formula	space group	system	theory	result
WSiC2	R3m	-	r2SCAN	a 3.100 Å; lattice constant c 16.75 Å; density ρ 8.432 g/cm3; nearest-neighbor distance averaged over all atoms 1.930 Å
InAl2P2As	I-4m2	-1.5% biaxial strain in the (001) plane	PBEsol	a 3.950 Å; lattice constant c 17.29 Å; density ρ 3.763 g/cm3; nearest-neighbor distance averaged over all atoms 2.410 Å; shortest center-to-vertex distance in the P coordination polyhedron 2.374 Å; maximum first-shell P–neighbour separation r_max 2.519 Å